DFT results

SG4 predicts that WNbSi$_{2}$C$_{4}$ in P3m1, No. 156 has a density of electronic states g(E) within roughly 0.2 eV on either side of the Fermi level of 0.336 states/eV per atom.